First-principles data

YRh6Si3B in P-6m2 was studied in isotropic Eliashberg theory in PBEsol, where its superconducting transition temperature from isotropic Eliashberg theory equals 0.0 K.